Computed values

a single Rh adatom at a B step (with a triangular microfacet) of Ag(111)
functional: RPBE
remark: the same calculation in r2SCAN+rVV10 missed its lab check on metal adatoms; the adatom is metastable, as it's lower once it enters or rearranges the surface
adsorption energy at the step's foot, from the free atom (negative if bound): -3.105 eV